DFT results

| compound | space group | case | method | remark | result |
|---|---|---|---|---|---|
| a-InGaZnO4 at a low density of 5.53 g/cm³ | - | Ga atom (with a share of the trapped electrons; neighbours O at 1.84, 1.90 and 1.93 Å; nearest metal Zn at 2.34 Å; 1.7 Å from the defect) at an O vacancy (charge 0; the missing O was bonded to 2 Ga and 3 Zn; nearest metals Zn at 1.7 Å, Ga at 1.7 Å, Ga at 2.3 Å, Zn at 2.4 Å and Zn at 2.5 Å) | LAK ΔSCF on r2SCAN geometries | not checked against measurements; a learned potential made the glass | gallium 2p core-level binding energy minus its mean value in the film without defects -0.36 eV |
| rutile germanium oxide | - | F_O–V_Ge, lowest-energy configuration for each charge state | hybrid DFT (HSE06) | the supercell may bias an open shell's anisotropy; not checked against measurements | Fermi level above E_V at which the stable charge state changes between -2 and -3, for a hydrostatic volume change of -1.5% 1.804 eV; Fermi level above E_V at which the stable charge state changes between -2 and -3, for a hydrostatic volume change of +1.5% 1.737 eV; CTL (-2/-3) referenced to the valence band edge, -2% in-plane biaxial strain on (001) 1.835 eV; CTL (-2/-3) referenced to the valence band edge, +2% in-plane biaxial strain on (001) 1.715 eV; (-2/-3) charge transition level above the VBM at -1% strain under uniaxial stress along [100], most favorable defect orientation 1.798 eV; (-2/-3) charge transition level above the VBM at +1% strain under uniaxial stress along [100], most favorable defect orientation 1.778 eV |
| rock-salt Al0.75Sc0.25N doped with 4.17 at.% In (cation basis) | - | cell and ions relaxed to zero stress, single Al34Sc12In2N48 SQS cell | r2SCAN+rVV10 | - | Al effective coordination number 5.8; average bond length of Al 2.064 Å; Sc effective coordination number 5.9; average bond length of Sc 2.160 Å; In effective coordination number 5.9; average bond length of In 2.183 Å |
| aqueous cleavage of the Ge-O bond of Ge(OH)3-OSiH3 (a cluster model of SiGe's oxide) by HF2⁻ with NH4⁺ | - | 3 additional explicit water molecules, 1 M preassociated etchant, associative pathway | ωB97M-V/SMD//B3LYP-D4 | this method missed its lab check | electronic complexation energy (reactant complex minus separated reactants) -54.5 kJ/mol; E_el(TS1, Ge-F formation) − E_el(separated reactants) -35.3 kJ/mol; ΔE_el (separated reactants → INT1 adduct) -61.8 kJ/mol; electronic energy change from the isolated reactants to transition state 2 (hydrogen transfer) -57.2 kJ/mol; E_elec rel. to isolated reactants (2nd intermediate, adduct) -59.1 kJ/mol; relative electronic energy of the product complex (separated reactants set to zero) -83.6 kJ/mol |
| cyclo[CH(CH2CH3)CH2CH2CH2CH2] adsorbed on Co(0001) | - | - | rev-vdW-DF2 | - | longest C-C bond length in the adsorbate 1.55 Å |
| amorphous phase of Na2Si2O5 | - | reaction Si-O + H2O → Si-OH + H-O of one molecule with one Si-O bond, one scissile bond of 1.67 Å chosen for a low-energy product, 4 O around the attacked Si, 2 Si and 1 Na around the leaving O at 92° and 150° to the scissile bond | r2SCAN+rVV10 | barely checked against measurements; a learned potential made the glass; other bonds change too; probably about 0.2 eV too low, to judge by coupled cluster on molecules; the search is unsure in glasses with a metal | barrier height ΔE‡ relative to the infinitely separated molecule and glass 0.62 eV |
| C/PtSi(011), Si-terminated, axes b < a < c | - | supercell area of 1.58 nm² | rev-vdW-DF2 | the surface itself rearranges; lies above a mixture of thinner and denser layers in rev-vdW-DF2 | Φ at 5.7 adsorbates per nm² 5.00 eV; mean Bader charge per adsorbate at 5.7 per nm² -1.68 e; Φ at 6.3 adsorbates per nm² 4.77 eV; mean Bader charge per adsorbate at 6.3 per nm² -1.68 e; Φ at 7.6 adsorbates per nm² 4.91 eV; mean Bader charge per adsorbate at 7.6 per nm² -1.66 e |
| Mo (molybdenum) | Im-3m, No. 229 | (112)[-1-11] shear loading, all other σ_ij = 0 | DFT (r2SCAN) | - | length of the most stretched Mo–Mo bond at 0% shear strain 3.151 Å; length of the most stretched Mo–Mo bond at 1.4% shear strain 3.169 Å; length of the most stretched Mo–Mo bond at 3.5% shear strain 3.197 Å; length of the most stretched Mo–Mo bond at 7% shear strain 3.247 Å; length of the most stretched Mo–Mo bond at 10.5% shear strain 3.301 Å; length of the most stretched Mo–Mo bond at 14% shear strain 3.357 Å |
| gas-phase dissociation HfMeF2⁺ → HfMeF + F⁺ | - | - | ωB97M-V//ωB97X-D3(BJ) | not checked against measurements; the spin-orbit correction may lower a closed shell slightly too much | ΔE of dissociation at 0 K 16.91 eV |
| the gas-phase reaction Mo(O)HF2 → MoOF + HF | - | - | transition-state theory on PBE0-D3(BJ)//ωB97M-V | not checked against measurements; the products need a change of spin | log10[k∞(200 °C)/s⁻¹] -11.4; log10[k∞(300 °C)/s⁻¹] -7.0; log10[k∞(400 °C)/s⁻¹] -4.0 |
| SrTiO3 (perovskite, 4 f.u. cell, 1 Ce in place of Ti) | - | stress-free, space group P1, pseudocubic axes a ≤ b ≤ c | DFT (LDA) | not checked against measurements | lattice parameter a 3.927 Å; b-axis lattice constant 3.927 Å; c-axis length 4.055 Å; formula unit volume V_fu 62.53 Å^3; average cation–anion–cation bond angle between linked octahedra 159.9 °; largest departure of a unit-cell angle from 90° 0.3 ° |
| single Pt atom on unsupported 1H-phase WSe2 monolayer with one W atom removed | - | - | HSE06+rVV10 on r2SCAN+rVV10 geometries | the same calculation in r2SCAN+rVV10 missed its lab check | maximum binding energy over all sites, relative to the free atom (positive = bound) 8.35 eV; energy at the penetration transition state, referenced to the free atom -8.20 eV; energy of the lowest-energy site referenced to the adatom on the pristine sheet -5.77 eV; energy relative to an adatom on the pristine sheet at the transition state for passing through -5.62 eV |
| diamond cubic elemental silicon | - | point defect Cd_Si, charge 0, spin 1, about C3v symmetry, nucleus: Si with 4 Si at 2.33 to 2.36 Å, 4.71 Å from the atom with the most spin, mean of 3 alike | PBEsol on HSE06 geometries | the ground state is unsure; the isotropic part lacks core polarization | A_iso(²⁹Si) -1.81 MHz; silicon-29 dipolar hyperfine coupling constant (A∥ − A_iso)/2 -1.07 MHz |
| clean W(110) | - | (cyclopentadienyl)tris(dimethylamido)hafnium adsorbed on a full inhibitor layer of ethanol (bound by EtOH → C2H5O* + ½ H2; 6.7 per nm²), surface cell area 1.48 nm² | r2SCAN+rVV10 | not checked against measurements | adsorption energy for molecular (undissociated) adsorption, negative if favorable -0.77 eV |
| Cl substituting for Sc at the coincidence interface of Al3Sc(111) with Ti-terminated TiN(111) | - | one solute per 0.87 nm² of interface, lattice-matched at 1:4 surface cells with a 0° twist, mismatch strain of -3.4% and -3.4% taken up by TiN | DFT (PBEsol) | not checked against measurements; an idealized interface, with no sites tried inside the TiN | solute binding energy at the most stable site relative to a substitutional site in bulk Al3Sc, negative if bound -1.89 eV |
| wet-chemical Si-Ge bond oxidation in native-oxide-capped SiGe (cluster model Si(OSiH3)3-GeH3) by aqueous HO2⁻ | - | multistep oxidation in 1 M etchant with 3 extra explicit solvent waters | ωB97M-V/SMD//B3LYP-D4 | this method missed its lab check; ωB97M-V's barriers for Ge and SiGe are far above those from measured etch rates | gas-phase electronic contribution to the activation free energy at 25 °C 38.1 kJ/mol; continuum solvation correction ΔΔG_solv to the free-energy barrier at 25 °C 9.3 kJ/mol; zero-point vibrational energy (ZPVE) contribution to the Gibbs energy of activation at 25 °C -5.2 kJ/mol; thermal enthalpy term ΔH‡_therm of the Gibbs energy of activation at 25 °C -0.2 kJ/mol; ΔG‡ − ΔH‡ at 25 °C (entropic term, −TΔS‡) -2.0 kJ/mol |
| SrCd2Ga2 | I4/mmm, No. 139 | r2SCAN-relaxed structure | HSE06 + Boltzmann transport with a constant relaxation time | the same calculation in r2SCAN missed its lab check on Hall coefficients for a constant mean free path | low-field ordinary Hall constant at 295 K for a field applied along the a direction (positive if hole-like) 0.764 ×10⁻¹⁰ m³/C; ordinary part of the weak-field Hall coefficient at 295 K for H//c (R_H < 0 if electron-like) 0.087 ×10⁻¹⁰ m³/C; low-field ordinary Hall constant at 295 K, averaged over field directions (positive if hole-like) 0.538 ×10⁻¹⁰ m³/C |
| Al-doped, O-deficient Pca2_1 Hf0.5Zr0.5O2 with Al on 6.25% of cation sites and O vacancies on 1.56% (charge-compensating) plus 3.12% (uncompensated) of the O sites | - | zero pressure, single Hf15Zr15Al2O61 SQS realization, uniform (no nucleation or domain walls) switching via Pbcm with through-plane O displacement past the cations | DFT (LDA) | the same calculation in r2SCAN+rVV10 missed its lab check; real films switch at far lower fields | forward intrinsic coercive field (maximum-slope estimate from the switching path) 18.3 MV/cm; E_c (intrinsic, max. path slope, backward) 14.7 MV/cm |
| w-Al0.83Sc0.17N with mutually compensating cation and nitrogen vacancies (4.17% and 4.17% of the respective sublattices) | - | fully relaxed, one Al38Sc8N46 SQS, uniform switching through the layered hexagonal (P6_3/mmc) structure | HSE06 on r2SCAN+rVV10 geometries | - | computed electronic band gap (at the transition state) 2.13 eV |
| low quartz (silicon(IV) oxide) | - | As_Si–B_Si, charge +1, spin 1/2, about C1 symmetry, nucleus: Si with 4 O at 1.60 to 1.65 Å, 3.32 Å from the atom with the most spin | DD-PBE0 on HSE06 geometries | HSE06, which gave the structure, may spread the hole too far | Voronoi spin population of the atom -0.002 electrons |
| amorphous In-Ga-Zn oxide (In:Ga:Zn = 2:1:2) | - | Ga atom (bonded to 5 O; 3.55 Å from the defect) at interstitial H (charge -1; as H on metal; nearest metals In at 1.8 Å, In at 2.0 Å, In at 3.0 Å, Ga at 3.0 Å and Zn at 3.2 Å) | LAK on r2SCAN geometries | such values missed their lab check; a learned potential made the glass; usually not the lowest form at this charge | gallium-71 quadrupolar coupling C_Q 12.2 MHz |
| t-Hf0.5Zr0.5O2:Lu (P42/nmc) with 6.25% Lu on the cation sublattice and 1.56% charge-compensating V_O on the O sublattice | - | in-plane lattice fixed to the polar phase's (001) plane at 0% biaxial strain, most stable orientation of this phase, one Hf15Zr15Lu2O63 special quasirandom structure | r2SCAN+rVV10 | this method missed its lab check; the tetragonal cell is distorted, and is tetragonal only on average | ε_r^S (static, mean) 39.6; out-of-plane static permittivity at fixed strain, fourfold axis in plane 43.9; lowest principal low-frequency permittivity at constant strain, electronic plus ionic 20.3; middle eigenvalue of the static dielectric tensor at fixed strain 38.3; highest principal static k value at fixed strain 60.0 |
| H2/Ru(0001), clean surface | - | molecular adsorbate, areal density 0.99 nm⁻² | RPBE | the same calculation in r2SCAN+rVV10 missed its lab check; partly dissociated, with a bond stretched by over 18%; at best metastable, as a reacted form is lower in r2SCAN+rVV10 | adsorption energy, negative when adsorption is favourable -0.31 eV |
| Mo(CO)5 adsorbed on (112)-oriented, Si-terminated tetragonal MoSi2 after prior adsorption of 2.4 Cl atoms/nm² | - | supercell area of 1.65 nm² | rev-vdW-DF2 | - | Bader net charge Q_ads -0.07 e; adsorption-induced work function change 0.04 eV; top harmonic vibrational frequency of the adsorbed species 2044 cm⁻¹ |